Compound; Functional; Valence offset (film less substrate) [eV]; Conduction offset (film less substrate) [eV]; measured
P4/nmm SnO(001) on Imma Zn2SnO4(001) [spinel (100)]; r2SCAN+rVV10 with HSE06 band edges; 1.89; -0.685; -
P-3m1 La2O3(0001) on I4/mcm TlInSe2(110); r2SCAN+rVV10 with HSE06 band edges; -1.76; 2.57; -
ε-GaSe(0001)/TiO2(101) [I41/amd]; r2SCAN+rVV10 with HSE06 band edges; 2.96; 1.14; -
Fm-3m NiO(100) on F-43m InP(100); r2SCAN+rVV10 with HSE06 band edges; -1.14; 2.11; -
orthorhombic GeAsSe(001)/triclinic HfZrO4(001) [baddeleyite (001)]; r2SCAN+rVV10 with HSE06 band edges; 1.41; -1.68; -
R-3m Sr3V2O8(01-12) on Pm-3m SrTiO3(110); r2SCAN+rVV10 with HSE06 band edges; -0.588; 1.31; -
4H SiC(11-20)/orthorhombic AlGaN2(100) [wurtzite (11-20)], lattice match 2; r2SCAN+rVV10 with HSE06 band edges; 1.44; 0.192; -
tetragonal CuGaTe2(110)/cubic BaSnO3(100), lattice match 2; r2SCAN+rVV10 with HSE06 band edges; 2.57; 1.19; -
rhombohedral CuAlO2(01-12)/orthorhombic Cs2Se3(010); r2SCAN+rVV10 with HSE06 band edges; 0.0199; 1.88; -
P63/mmc WS2(0001) on P63/mmc MoSe2(0001), fit 2; r2SCAN+rVV10 with HSE06 band edges; -0.267; -0.165; -
columbite CaNb2O6(100)/orthorhombic CaNb2O4(010); r2SCAN+rVV10 with HSE06 band edges; -4.91; -1.71; -
P31c Si3N4(10-10) on Fd-3m C(110); r2SCAN+rVV10 with HSE06 band edges; -0.487; 0.352; the interface of C with Si3N4: valence band offset 2.7 eV (C's edge is the higher, film, C is epitaxial graphene on 6H-SiC, XPS)
SiO2(001) [I-42d]/β-In2S3(001); r2SCAN+rVV10 with HSE06 band edges; -2.21; 3.69; -
tetragonal Ga2Te5(100)/tetragonal BaTe3(100); r2SCAN+rVV10 with HSE06 band edges; 0.0981; 0.211; -
orthorhombic Bi2S3(100)/cubic Si(110), lattice match 4; r2SCAN+rVV10 with HSE06 band edges; -1.31; -0.804; -
cubic InP(100)/trigonal Te(10-10); r2SCAN+rVV10 with HSE06 band edges; -1.30; -0.325; -